r2SCAN+rVV10 predicts that the etch step SF4(g) → F (on 1 Ga) + SF3 (on 1 Ga and 1 N) (SF4 breaking its S-F bond) on clean GaN(101̄0) surface (cell area 0.99 nm²) has a position of the slab's highest filled level prior to reaction, with the vacuum level set to zero of -5.87 eV, a slab LUMO energy vs. vacuum before the reaction step of -3.95 eV and a Δμz per cell (surface with adsorbed products − initial surface, z pointing out of the surface) of -0.55 e Å.

DFT (r2SCAN) gives an O atom (bonded to 3 In and 1 Zn; 3.42 Å from the defect) at an O vacancy holding one H (charge -1; as H on metal; the missing O was bonded to 2 Ga and 1 Zn; nearest metals Ga at 1.6 Å, Zn at 1.6 Å, Ga at 1.9 Å, Zn at 3.6 Å and Ga at 3.8 Å) in glassy InGaZnO₄ (remark: not checked against measurements; a learned potential made the glass; metals trap two of the electrons, and in HSE06 such forms are almost never as stable as charge +1; includes a lasting rearrangement of the glass; without the cell's charged background, about 0.2 eV higher per unit of positive charge; with the core hole its sign may differ) an initial-state ΔBE(O 1s) vs. the O mean in the defect-free film of 0.21 eV and a change in the atom's initial-state O 1s binding energy on introducing the defect of -0.09 eV.

r2SCAN on r2SCAN+rVV10 geometries gives one H2O molecule in F-doped silicon oxide (SiOF) with 7 at.% F (amorphous Si₃₆F₈O₆₈ model) (deepest energy well in a single cell, centered 2.63 Å from the closest atom of the undisturbed matrix, with a closest contact of 2.01 Å between H and O) (remark: not checked against measurements; the glass is a bond-switching model) an E_sol (vs. free gas, < 0 if bound) of -0.37 eV.

hybrid DFT (HSE06) gives C on O's site next to N on O's site in α-Al2O3 (space group R-3c) (charge 0, spin 1/2, about C1 symmetry, nucleus: Al with 5 O at 1.86 to 2.02 Å and 1 C at 1.94 Å, 1.94 Å from the atom with the most spin) (remark: the isotropic part lacks core polarization) a ²⁷Al isotropic hyperfine coupling constant of -28.6 MHz and a b(²⁷Al) = (A∥ − A_iso)/2 of 1.58 MHz.

DFT (PBEsol) predicts that off-center Cl on the Rh site in rhodium silicide (RhSi) (space group Pnma, No. 62) (remark: not checked against measurements; may depend on the cell's size) has a relative formation energy of Cl (most stable site = 0) under extreme Rh-rich conditions, at which a native defect forms at no energy cost of 4.31 eV, a relative formation energy of Cl (most stable site = 0) under extreme Si-rich conditions, at which a native defect forms at no energy cost of 0.00 eV and a formation energy relative to the most stable Cl site, at the midpoint of the chemical potential range of 1.30 eV.

ωB97M-V//ωB97X-D3(BJ) predicts that H atom elimination upon electron attachment to isolated InH₃(OH₂) yielding InH₂(OH₂)⁻ as fragments held weakly together (remark: not checked against measurements) has a thermochemical reaction threshold ΔE(0 K) of 1.63 eV.

hybrid DFT (HSE06) predicts that the Al_{Si}–Feᵢ complex in Si (charge 0, spin 3/2, about Cs symmetry, nucleus: Si with 4 Si at 2.35 to 2.39 Å and 1 Fe at 2.80 Å, 2.8 Å from the atom with the most spin) (remark: the isotropic part lacks core polarization) has a Fermi-contact hyperfine coupling a for silicon-29 of -5.51 MHz and a ²⁹Si anisotropic hyperfine parameter b (with A∥ = a + 2b) of 0.64 MHz.

ωB97X-D3(BJ) gives the transition state of the gas-phase protolysis Mo(CH2CHCH2)Cp(CO)2 + HI → Mo(CH2CHCH2)I(CO)2 + CpH (singlet pathway) a Mo···C separation in the bond undergoing cleavage of 2.27 Å, a Mo-C Mayer bond order (breaking bond) of 2.19, a H···I separation in the bond undergoing cleavage of 2.25 Å, a H-I Mayer bond order (breaking bond) of 0.41, a forming Mo–I bond length of 4.06 Å and a MBO of the forming Mo–I bond of 0.07.

ωB97M-V/C-PCM//B3LYP-D4 gives the aqueous reaction CH3C(O)OOH + SiF2(SiH3)2 → CH3COOH + SiF2(SiH3)(OSiH3) (undissociated molecules at 1 mol/L in pure water, no explicit solvent) (remark: checked against only a few measurements) a ΔrG(25 °C) of -553.8 kJ/mol.

r2SCAN on r2SCAN+rVV10 geometries gives reacted acetylacetone (enol) (split into C5H7O2 (on Ga) and H (on O)) on pristine β-Ga₂O₃(010) (0.73 nm⁻² coverage) (remark: the surface is metastable, as it has a lower form; other products may be lower) a ΔE_vac relative to the adsorbate-free surface of -1.35 eV.

LAK on r2SCAN geometries predicts that an O atom (neighbours In at 2.08 Å (which has 5 O), In at 2.11 Å (4 O), In at 2.15 Å (5 O); 2.4 Å from the defect) at an O vacancy (charge 0; the missing O was bonded to 4 In; nearest metals In at 1.7 Å, In at 2.1 Å, In at 2.2 Å, In at 2.4 Å and Ga at 3.4 Å) in amorphous In-Ga-Zn oxide (In:Ga:Zn = 3:1:2) (remark: such values missed their lab check; a learned potential made the glass; includes a lasting rearrangement of the glass) has an electric quadrupole coupling constant C_Q of the O-17 nucleus of 3.96 MHz and an asymmetry parameter of the nuclear quadrupole interaction of 0.10.

r2SCAN with spin–orbit coupling predicts that TiP-type HfP (space group P6₃/mmc) (after r2SCAN structural relaxation) has a (ρ₀λ)_a, constant mean free path of 25.4 ×10⁻¹⁶ Ω m², a resistivity–mean free path product for transport along c, constant-λ approximation of 41.4 ×10⁻¹⁶ Ω m² and a ρ·λ (constant-MFP model, with ρ taken as 3/Tr σ) of 29.2 ×10⁻¹⁶ Ω m².

harmonic transition-state theory on optB88-vdW//rev-vdW-DF2 gives CHNH* dissociation to CH* + NH* on Si-terminated MoSi₂(112) (tetragonal phase) (remark: the same calculation in rev-vdW-DF2 missed its lab check on barriers; the surface itself rearranges) a log10 of the backward rate constant in site⁻¹ s⁻¹ at 300 °C and unit coverages of -4.7.

DFT (LDA) gives tetragonal (P42/nmc) Hf0.5Zr0.5O2 with Ge on 6.25% of the cation sites and uncompensated vacancies on 3.12% of the O sites (stress-free, one quasi-random Hf15Zr15Ge2O62 cell) (remark: not checked against measurements; the cell is held, and may deform if free) a mean electronic dielectric constant of 5.50.

B2GP-PLYP-D3(BJ)//ωB97X-D3(BJ) gives the gas-phase dissociation PEt2 → PEt + C2H5 (remark: not checked against measurements) a bond dissociation energy at 0 K of 2.71 eV.

RPBE//r2SCAN+rVV10 predicts that the reaction OH(surface) + 1/2 Br2(g) → Br(surface) + 1/2 O2(g) + 1/2 H2(g) on hydroxylated anatase TiO2(001), with 4.7 terminal OH per nm², after replacing 4.7 OH per nm² by Br (1.28 nm² cell) (remark: not checked against measurements) has an avg. reaction energy, zero to current coverage of 1.95 eV.

ωB97M-V//ωB97X-D3(BJ) predicts that gaseous GeHMe2 (name: hydridodimethylgermanium) has a weight of Ge-centered 4p orbitals in the vertical-ionization hole orbital of 68 %, a weight of Ge-centered 4s orbitals in the vertical-ionization hole orbital of 10 %, a weight of H-centered 1s orbitals in the vertical-ionization hole orbital of 10 %, a weight of C-centered 2p orbitals in the vertical-ionization hole orbital of 8 % and a r.m.s. radius of the orbital that loses an electron on vertical ionisation of 1.7 Å.

r2SCAN on r2SCAN+rVV10 geometries predicts that a free-standing (0001) film of 7 cation layers cut from wurtzite (P63mc) AlN (bare) (remark: not checked against measurements; unsure, as the film's gap is nearly or fully closed in r2SCAN+rVV10; it may have no barrier to the lower form; only metastable) has a vacuum level of the positively polarized surface relative to the negatively polarized surface of -2.36 eV.

HSE06 on r2SCAN geometries predicts that a Zn atom (bonded to 4 O; 3.23 Å from the defect) at an O vacancy holding one H (charge +1; as H on metal; the missing O was bonded to 1 In, 1 Ga and 1 Zn; nearest metals Ga at 1.8 Å, In at 2.1 Å, Zn at 2.4 Å, In at 3.2 Å and Zn at 3.3 Å) in amorphous In-Ga-Zn-O (In:Ga:Zn = 4:2:3) (remark: such values missed their lab check; a learned potential made the glass) has a ⁶⁷Zn quadrupolar coupling constant C_Q of -22.3 MHz.

hybrid DFT (HSE06) predicts that WC-type TaN (remark: not checked against measurements) has a combined area of the spin-up and spin-down Fermi surfaces of 1.03 Å⁻², a mean Fermi velocity vF of 5.11 ×10⁵ m/s and a N(EF) of 0.0207 states/(eV atom).

r2SCAN+rVV10 gives one Mo atom on free-standing monolayer 1H-WS2 with two neighbouring S vacancies in the upper face (at the transition state for passing through) a signed height from the midplane of the layer, positive above of -0.03 Å, a Bader charge of Mo of 0.52 e, a Hirshfeld-partitioned spin magnetization on Mo of 0.00 μB, a total magnetic moment of 0 μB, a minimum Mo–W separation of 2.26 Å and a minimum Mo–S separation of 2.36 Å.

scalar-relativistic ωB97M-V gives a single gas-phase pair of neutral S and Sr atoms (lowest-energy state found, with respect to the isolated atoms) (remark: not checked against measurements) an interatomic potential energy U(r) at r = 0.2 Å of 11172.3 eV, an interatomic potential energy U(r) at r = 0.25 Å of 6847.4 eV, an interatomic potential energy U(r) at r = 0.3 Å of 4463.5 eV, an interatomic potential energy U(r) at r = 0.35 Å of 3079.7 eV, an interatomic potential energy U(r) at r = 0.4 Å of 2224.9 eV and an interatomic potential energy U(r) at r = 0.45 Å of 1633.0 eV.

DD-PBE0 predicts that an O vacancy in amorphous Ga-Zn oxide (Ga:Zn = 1:1) (162-atom sample no. 7) (remark: a learned potential made the glass; not checked against measurements) has an activation energy for long-range migration out of the deepest trap site, charge +2 of 1.89 eV.

DFT (r2SCAN) gives the (103)[010] symmetric tilt grain boundary in β-Sn (remark: not checked against measurements; r2SCAN puts another bulk phase lower; the cut leaves faces that lie above the crystal's plain ones; may depend on the cell's size) a W_sep of 0.72 J/m^2.